DFT results

Calculations on substitutional Na on the Si site in 4H-SiC (polytype 4H, cubic (k) Si site, charge state -3, N_def = 1E20 cm^-3, direction-averaged, carrier scattering of phonons omitted) with PBEsol (partly with r²SCAN force constants) + T-matrix and Boltzmann transport (remark: the same calculation in r2SCAN missed its lab check on dopants that give free carriers; from a small supercell, whose images affect the defect strongly) yield a phonon thermal conductivity at 300 K with the defect's mass mismatch but unchanged force constants of 414 W/m-K.